Simulation summary

glassy GeO<sub>2</sub>, reaction Ge-O + H2 → Ge-H + H-O of one molecule with one Ge-O bond, for one 1.75 Å bond taken as typical, leaving O linking 2 Ge at 132°, attacked Ge 4-fold coordinated by O, before uptake of the gas molecule | r2SCAN+rVV10 (remark: a learned potential made the glass) | partial charge of the attacked germanium from Bader analysis: 2.50 e | Bader charge q(O) of the leaving atom: -1.26 e
glassy GeS<sub>2</sub>, reaction Ge-S + HF → Ge-F + H-S of one molecule with one Ge-S bond, prior to exposure to the molecule, single site chosen for low TS energy: bond length 2.35 Å, attacked Ge bound to 2 S, leaving S bound to 2 Ge at 83° to the bond | r2SCAN+rVV10 (remark: a learned potential made the glass) | partial charge of the attacked germanium from Bader analysis: 0.88 e | Bader charge q(S) of the leaving atom: -0.76 e